Calculated properties

Compound & Symmetry & Case & Functional & Remark & Result \\
\hline
ScTiZr6Cu4 & I4mm, tetragonal & biaxial ε∥ = -2.4%, (001) plane & DFT-LDA & - & calculated band gap 0.00 eV \\
η-AuSn4 & Ccce, orthorhombic & +1.6% [001] uniaxial strain, lateral dimensions fixed & rMS-RPBEl & - & N(E) within ~0.2 eV of EF 0.440 states/eV per atom \\
germanium ditelluride (GeTe2) & Pbcn, orthorhombic & - & GGA-PBEsol & - & mean atomic volume 28.7 Å3/atom \\
Cs2AgRhCl6 & Fm-3m, cubic & - & GGA-PBEsol & - & bulk modulus B0 38 GPa \\
Ga4AlN2As3 & R3m, rhombohedral & biaxial ε∥ = +0.5%, (0001) plane & HSE & - & mean atomic volume 18.1 Å3/atom \\
Y3C2 & R-3m, rhombohedral & - & r2SCAN+D3(BJ) & - & E_f -0.49 eV per atom \\
Mo2SSe2Te & R3m & -2.4% biaxial strain in the (0001) plane & r2SCAN+D3(BJ) & - & perpendicular strain ε⊥ along the (0001) normal 1.440 % \\
ordered Ge0.5Si0.5S2 & I-4, tetragonal & - & optB88-vdW & doubtful: it relaxed to a cell whose proportions differ from the given one's by over 8% & mean atomic volume 22.9 Å3/atom \\